Simulation summary

We ran r2SCAN on a nitrogen interstitial defect (N_{i}) in Ni2Al3 (space group P-3m1) (most stable site, N next to 4 Al, host Ni displaced off the lattice sites) and found that its shortest N-Al distance is 1.84 Å and its distance of N from the nearest ideal Ni site (a vacated one) is 1.19 Å.